## monoclinic ordered In0.25Ga0.25Al0.5N (Pm), Mg at the Al position (Mg_{Al}) (site 2 of 2), 1 in every 8 substituted
RPBE results
remark: doubtful: it includes the strain energy of another functional's geometry
energy of substitution: 2.41 eV

## hexagonal CoAg (P-6m2)
DFT-PBE results
min. optical phonon freq. at Γ (imag. as negative): 88.65 cm⁻¹

## orthorhombic GeSi5 (100) (Imm2), 7.8 Å thick hydrogen-passivated film
DFT (LDA) results
conduction band minimum below the vacuum level: 3.74 eV

## tetragonal TaW3Si8 (P4/mmm), neutral vacancy on the Si sublattice (V_{Si}) (next to 5 Si, 2 Ta and 3 W), 24 atoms per supercell
DFT-r2SCAN results
average outward movement of the atoms coordinating the defect site: -0.012 Å
displacement d_max of the most displaced host atom: 0.108 Å

## cubic AgCuNiSn (F-43m)
DFT-PBE results
a: 6.275 Å
crystallographic density Dx: 9.376 g/cm³
mean distance to the closest neighbouring atom: 2.717 Å
minimum nearest-neighbour distance: 2.717 Å

## tetragonal Sc2AsPO8 (I-4m2)
DFT-r2SCAN results
conduction-band effective mass: 0.90 mₑ

## orthorhombic Mg5ZnO6 (010) (Cmmm), 12.7 Å thick
DFT (LDA) results
conduction band minimum below the vacuum level: 2.27 eV

## orthorhombic ordered LiBiSe1.5S0.5 (100) (Imm2), 5.6 Å thick
PBE0@PBE results
conduction band minimum below the vacuum level: 3.34 eV